Simulation summary

vdW-DF-C09 run on PtS2 (platinum disulfide), neutral Pt_{S} in a sheet, 36-atom supercell, S-rich conditions (remark: doubtful: it includes the strain energy of another functional's geometry) finished: formation energy = 3.96 eV
HSE06 run on Al1 La1 Pt1(001) surface in Pnma, film thickness 11.7 Å finished: calculated VBM–CBM gap = 0.00 eV
PBEsol run on ordered InP0.5As0.5(010) surface in Cm, film thickness 4.2 Å finished: surface energy per unit area = 0.50 J/m2
PBEsol+D3(BJ) run on As3 P1 Te6 in Cm (remark: doubtful: it includes the strain energy of another functional's geometry) finished: mixing enthalpy with respect to R-3m As2Te3 and R-3m P2Te3 = 14.39 meV atom⁻¹
SevenNet-l3i5 (machine-learned potential) run on Zr8Ir3Rh3Co2 in Cm finished: compression modulus = 149 GPa
PBEsol run on Pd2Si in Fm-3m finished: min. optical phonon freq. at Γ (imag. as negative) = 192.9 1/cm
HSE06 run on Fe1 Mn2 S4 in Cm, neutral V_{Fe}, 28-atom cell, μ_i = μ_i(pure element) (remark: doubtful: it includes the strain energy of another functional's geometry) finished: formation energy = 1.80 eV
HSE06 run on Co1 Cu1 Se4 Ti1 in Imma finished: E_form = -0.74 eV per atom